Simulation summary

rhombohedral K3Sm3NpS8 [R-3m] was studied in r²SCAN+rVV10 shifted to the HSE06 gap (remark: 4f levels left out), where its photon energy at which the direct absorption coefficient reaches 1 μm⁻¹ equals 3.14 eV, its calculated optical absorption onset relative to E_g equals 0.15 eV, its photon energy at which the direct absorption coefficient reaches 10 μm⁻¹ equals 3.96 eV, its optical absorption coefficient for vertical transitions at a wavelength of 589 nm equals 0.00 per μm and its maximum theoretical PV efficiency for a 0.5-micrometer-thick absorber (direct absorption only) equals 1.6 %.
triclinic PtB2S4O16 [P-1] was studied in r²SCAN+rVV10 shifted to the HSE06 gap, where its photon energy at which the direct absorption coefficient reaches 1 μm⁻¹ equals 6.34 eV, its calculated optical absorption onset relative to E_g equals 1.86 eV, its photon energy at which the direct absorption coefficient reaches 10 μm⁻¹ equals 6.63 eV, its optical absorption coefficient for vertical transitions at a wavelength of 589 nm equals 0.00 per μm and its maximum theoretical PV efficiency for a 0.5-micrometer-thick absorber (direct absorption only) equals 0.0 %.
Within r²SCAN shifted to the HSE06 gap, PbBiO2I [I4mm] is found to have a photon energy at which the direct absorption coefficient reaches 1 μm⁻¹ of 3.06 eV, a calculated optical absorption onset relative to E_g of 0.43 eV, a photon energy at which the direct absorption coefficient reaches 10 μm⁻¹ of 3.20 eV, an optical absorption coefficient for vertical transitions at a wavelength of 589 nm of 0.00 per μm and a maximum theoretical PV efficiency for a 0.5-micrometer-thick absorber (direct absorption only) of 3.2 %.
Within r²SCAN shifted to the HSE06 gap, orthorhombic NaCuCd2F8 [Cmmm] is found to have a photon energy at which the direct absorption coefficient reaches 1 μm⁻¹ of 3.38 eV, a calculated optical absorption onset relative to E_g of 0.13 eV, a photon energy at which the direct absorption coefficient reaches 10 μm⁻¹ of 3.49 eV, an optical absorption coefficient for vertical transitions at a wavelength of 589 nm of 0.00 per μm and a maximum theoretical PV efficiency for a 0.5-micrometer-thick absorber (direct absorption only) of 1.9 %.
Gd2SiO5 [C2/c] was studied in r²SCAN shifted to the HSE06 gap, where its photon energy at which the direct absorption coefficient reaches 1 μm⁻¹ equals 6.35 eV, its calculated optical absorption onset relative to E_g equals 0.04 eV, its photon energy at which the direct absorption coefficient reaches 10 μm⁻¹ equals 6.65 eV, its optical absorption coefficient for vertical transitions at a wavelength of 589 nm equals 0.00 per μm and its maximum theoretical PV efficiency for a 0.5-micrometer-thick absorber (direct absorption only) equals 0.0 %.
Within r²SCAN+rVV10 shifted to the HSE06 gap, triclinic C3H3KN10O2 [P-1] is found to have a photon energy at which the direct absorption coefficient reaches 1 μm⁻¹ of 4.24 eV, a calculated optical absorption onset relative to E_g of 0.13 eV, a photon energy at which the direct absorption coefficient reaches 10 μm⁻¹ of 4.40 eV, an optical absorption coefficient for vertical transitions at a wavelength of 589 nm of 0.00 per μm and a maximum theoretical PV efficiency for a 0.5-micrometer-thick absorber (direct absorption only) of 0.0 %.
triclinic PtS2Cl6 [P-1] was studied in r²SCAN+rVV10 shifted to the HSE06 gap, where its photon energy at which the direct absorption coefficient reaches 1 μm⁻¹ equals 3.04 eV, its calculated optical absorption onset relative to E_g equals 0.00 eV, its photon energy at which the direct absorption coefficient reaches 10 μm⁻¹ equals 3.36 eV, its optical absorption coefficient for vertical transitions at a wavelength of 589 nm equals 0.00 per μm and its maximum theoretical PV efficiency for a 0.5-micrometer-thick absorber (direct absorption only) equals 4.1 %.
Within r²SCAN+U shifted to the HSE06 gap, trigonal K2U(PO4)2 [P-3] is found to have a photon energy at which the direct absorption coefficient reaches 1 μm⁻¹ of 4.08 eV, a calculated optical absorption onset relative to E_g of 0.52 eV, a photon energy at which the direct absorption coefficient reaches 10 μm⁻¹ of 6.21 eV, an optical absorption coefficient for vertical transitions at a wavelength of 589 nm of 0.00 per μm and a maximum theoretical PV efficiency for a 0.5-micrometer-thick absorber (direct absorption only) of 0.1 %.
Within r²SCAN+rVV10 shifted to the HSE06 gap, triclinic C8H15N3S [P-1] is found to have a photon energy at which the direct absorption coefficient reaches 1 μm⁻¹ of 4.24 eV, a calculated optical absorption onset relative to E_g of 0.09 eV, a photon energy at which the direct absorption coefficient reaches 10 μm⁻¹ of 4.34 eV, an optical absorption coefficient for vertical transitions at a wavelength of 589 nm of 0.00 per μm and a maximum theoretical PV efficiency for a 0.5-micrometer-thick absorber (direct absorption only) of 0.0 %.
monoclinic KPbVO5 [C2/c] was studied in r²SCAN shifted to the HSE06 gap, where its photon energy at which the direct absorption coefficient reaches 1 μm⁻¹ equals 2.90 eV, its calculated optical absorption onset relative to E_g equals 0.23 eV, its photon energy at which the direct absorption coefficient reaches 10 μm⁻¹ equals 3.77 eV, its optical absorption coefficient for vertical transitions at a wavelength of 589 nm equals 0.00 per μm and its maximum theoretical PV efficiency for a 0.5-micrometer-thick absorber (direct absorption only) equals 5.0 %.
Within r²SCAN+rVV10 shifted to the HSE06 gap, rhombohedral Rb4K3LiBr8 [R-3m] is found to have a photon energy at which the direct absorption coefficient reaches 1 μm⁻¹ of 5.45 eV, a calculated optical absorption onset relative to E_g of 0.02 eV, a photon energy at which the direct absorption coefficient reaches 10 μm⁻¹ of 6.24 eV, an optical absorption coefficient for vertical transitions at a wavelength of 589 nm of 0.00 per μm and a maximum theoretical PV efficiency for a 0.5-micrometer-thick absorber (direct absorption only) of 0.0 %.
Within r²SCAN shifted to the HSE06 gap, K3NiO2 [P42/mnm] is found to have a photon energy at which the direct absorption coefficient reaches 1 μm⁻¹ of 3.84 eV, a calculated optical absorption onset relative to E_g of 1.16 eV, a photon energy at which the direct absorption coefficient reaches 10 μm⁻¹ of 4.24 eV, an optical absorption coefficient for vertical transitions at a wavelength of 589 nm of 0.00 per μm and a maximum theoretical PV efficiency for a 0.5-micrometer-thick absorber (direct absorption only) of 0.5 %.